C22H10Br2F4 (P-1) by r2SCAN meta-GGA → bandgap (r2SCAN, SOC not included) 2.64 eV
Y3Ir2PdAl3 (P-62m) by r2SCAN meta-GGA → 450 nm reflectance 53 %, 550 nm reflectance 48 %, 633 nm reflectance 54 %, 650 nm reflectance 56 %
C13H6F4I2N2S (P-1) by r²SCAN+rVV10 → occupation n_2p per C atom 2.5, occupied C 2p band center relative to the valence band maximum -5.55 eV, occupation n_1s per H atom 0.6, occupied H 1s band center relative to the valence band maximum -6.54 eV, occupation n_2p per N atom 3.6, occupied N 2p band center relative to the valence band maximum -6.63 eV
FeLiO8W2 (C2/c) by r²SCAN+U → closest W–O contact distance 1.78 angstrom, closest Fe–O contact distance 1.97 angstrom, closest Li–O contact distance 2.09 angstrom
MgNi6V (P4/mmm) by r2SCAN meta-GGA → magnitude of the V quadrupole coupling constant 0.269 MHz, highest V NQR frequency 0.058 MHz
GaIn10Mg4 (I4/m) by r2SCAN meta-GGA → interband contribution to ε2 at 3 eV 7.8, interband contribution to ε2 at 5 eV 2.0
hexagonal AlPdY by r2SCAN meta-GGA → real part ε1 of the complex permittivity for 633 nm light -2.1, imaginary relative permittivity (2nk) at 633 nm 14
CrFe6V (Pm-3) by r2SCAN meta-GGA → bare conduction-electron plasma energy Ep 3.76 eV, first (lowest) plasmon energy 11.43 eV, absorptance averaged over the solar spectrum in the opaque limit 41 %, light transmittance τv of a 10 nm layer 14 %, average interband dielectric loss factor ε″ over the 800–2500 nm band 34